Simulation summary

With HSE, we obtain for Ge2SnS4 [C2/m] (remark: doubtful: it relaxed to a cell whose proportions differ from the given one's by over 8%) a formation energy of -0.24 eV per atom. With WC, we obtain for Nb2CSi [Pmm2] a formation energy of -0.23 eV per atom. Calculations on Ta2AgPdAl2 [C2/m] with SevenNet-l3i5 (machine-learned potential) yield a formation energy of -0.25 eV per atom. Calculations on In2Te3 [R-3c] with r²SCAN yield a formation energy of -0.35 eV per atom. Experiment gives In2Te3 (F-43m) a formation enthalpy of -47.4 kcal/mol, or -0.411 eV/atom (298 K, combustion calorimetry). Calculations on Cu3NbSe3Te [R3m] with GGA-PBEsol yield a formation energy of -0.43 eV per atom. Calculations on Pb5SSe2Te2 [R3m] with DFT-LDA yield a formation energy of -0.47 eV per atom. Calculations on Ba2Cd2As2O [I4/mmm] with MACE-MPA-0 (machine-learned potential) yield a formation energy of -0.98 eV per atom. Calculations on NaBeSb [P-6m2] with RPA@r2SCAN yield a formation energy of -0.31 eV per atom. Calculations on AgSi2P3 [Imm2] with vdW-DF-cx yield a formation energy of -0.08 eV per atom. With RPA@r2SCAN, we obtain for NiPtCuAl [Pmmm] a formation energy of -0.56 eV per atom. With GGA-PBEsol, we obtain for Y2Zr4Pt5Rh [I4/mmm] a formation energy of -0.98 eV per atom. Calculations on Pb4Hg2Se5Te [P-3m1] with BEEF-vdW yield a formation energy of -0.37 eV per atom.